| Formula | System | Functional | Remark | Stable defect charge from VBM to CBM of amorphous InGaZn4O7 [e] |
|---|---|---|---|---|
| an O vacancy near the interface of amorphous Al2O3 on amorphous InGaZn4O7 | 2.6 Å into the amorphous InGaZn4O7 from interface 2, at a site bonded to 3 In | r2SCAN | one site in one model; shallow levels aren't counted; a lower structure may be missing | 2 |
| an O vacancy near the interface of amorphous HfO2 on amorphous InGaZn4O7 | 4.0 Å into the amorphous InGaZn4O7 from interface 2, at a site bonded to 1 Ga + 2 Zn | HSE06 | one site in one model; shallow levels aren't counted; includes a wider rearrangement of the stack; a lower structure may be missing | 2 |